First-principles data

When NaBiTi2O6 in R3 is calculated with r2SCAN, the CBM effective mass is 1.52 m₀. When NbTaLi2O6 in No. 146 (at 6 GPa) is calculated with r2SCAN (remark: doubtful: the result may have an error that comes from the set-up or the analysis), the CBM effective mass is 1.44 m₀. We ran PBEsol on stephanite (Ag5SbS4) (+2% biaxial strain in the (010) plane) and found that its CBM effective mass is 0.16 m₀. When open-framework Si (Si24) in Cmcm (at 2 GPa) is calculated with GFN1-xTB (tight binding) (remark: doubtful), the CBM effective mass is 0.40 m₀. In the lab, Si (phase not stated) at ambient pressure shows an electron mass of 0.19 m_e (lowest value of the anisotropic mass). We ran r2SCAN on Ti2La2O7 in No. 36 (+2% biaxial strain in the (001) plane) and found that its CBM effective mass is 1.42 m₀. When ordered MoS1.75Se0.25 in No. 156 (at 2 GPa) is calculated with GFN1-xTB (tight binding) (remark: doubtful: it relaxed to a cell whose proportions differ from the given one's by over 8%), the CBM effective mass is 0.83 m₀. We ran LDA on α-Ge3N4 (+3.6% uniaxial strain along [0001]) and found that its CBM effective mass is 0.26 m₀. When In3Y2N5 in No. 166 is calculated with LDA, the CBM effective mass is 0.16 m₀. We ran PBEsol on MoWS2Se2 in No. 164 and found that its CBM effective mass is 0.67 m₀. When SnTiCa2O6 in No. 123 is calculated with LAK, the CBM effective mass is 0.73 m₀. We ran r2SCAN on Sn2HfSiO8 in No. 12 and found that its CBM effective mass is 0.32 m₀. We ran PBEsol on Ti2SnPb3O9 in No. 65 (remark: doubtful) and found that its CBM effective mass is 1.20 m₀.